Calculated properties

rock-salt CaTe in Fm-3m, (110) surface, 11.1 Å film | GGA-PBEsol | surface energy: 0.70 J/m²